compound & symmetry & functional & remark & result & experimental value \\
\hline
Cs$_3$BaNi$_2$F$_9$ & P-3m1 & HSE06 & - & calculated minimum vertical gap between the valence and conduction bands 6.44 eV & - \\
Rb$_2$K$_3$AtO$_6$ & C2/m & HSE06 & - & calculated minimum vertical gap between the valence and conduction bands 2.67 eV; calculated electronic band gap E$_g$ with SOC included 2.68 eV; calculated lowest direct bandgap including spin-orbit interaction 2.71 eV & - \\
Rb3Bi3US8 & R-3m & HSE06 & - & calculated minimum vertical gap between the valence and conduction bands 2.42 eV & - \\
CuMgPdO4 & Imma & HSE06 & - & calculated minimum vertical gap between the valence and conduction bands 2.39 eV & - \\
Ba$_3$ZnNp$_2$O$_9$ & P-3m1 & HSE06 & - & calculated minimum vertical gap between the valence and conduction bands 2.69 eV & - \\
Na(H$_3$PO$_4$)(HSO$_4$) & P2$_1$ & HSE06 & - & calculated minimum vertical gap between the valence and conduction bands 7.85 eV; calculated electronic band gap E$_g$ with SOC included 7.85 eV & - \\
Na$_3$ErY$_2$S$_6$ & C2/m & HSE06 & 4f levels left out & calculated minimum vertical gap between the valence and conduction bands 3.64 eV & - \\
Ba$_3$CePu$_2$O$_9$ & P-3m1 & HSE06 & - & calculated minimum vertical gap between the valence and conduction bands 3.19 eV & - \\
Magnéli phase V5O9 & P-1 & HSE06 & - & calculated minimum vertical gap between the valence and conduction bands 1.00 eV & band gap = 0.2 eV \\
RbFePaO$_5$ & C2/c & HSE06 & - & calculated minimum vertical gap between the valence and conduction bands 1.69 eV & - \\
Ba$_2$ErInS$_5$ & Cmc2$_1$ & HSE06 & 4f levels left out & calculated minimum vertical gap between the valence and conduction bands 2.75 eV & - \\
SrSnTa$_2$O$_7$ & I-4m2 & HSE06 & - & calculated minimum vertical gap between the valence and conduction bands 3.06 eV; calculated electronic band gap E$_g$ with SOC included 1.33 eV; calculated lowest direct bandgap including spin-orbit interaction 3.03 eV & - \\
Li2BaGeSe3S & Cm & HSE06 & - & calculated minimum vertical gap between the valence and conduction bands 2.45 eV; calculated electronic band gap E$_g$ with SOC included 2.45 eV & - \\
Tl$_3$Mn$_2$PaSe$_6$ & C2/m & HSE06 & - & calculated minimum vertical gap between the valence and conduction bands 1.86 eV; calculated electronic band gap E$_g$ with SOC included 1.56 eV & - \\
MgHgCl$_2$ & R-3m & HSE06 & - & calculated minimum vertical gap between the valence and conduction bands 2.56 eV; calculated electronic band gap E$_g$ with SOC included 1.89 eV; calculated lowest direct bandgap including spin-orbit interaction 2.43 eV & - \\
pyrochlore Ca$_2$Ir$_2$O$_7$ & - & HSE06 & - & calculated minimum vertical gap between the valence and conduction bands 0.29 eV & - \\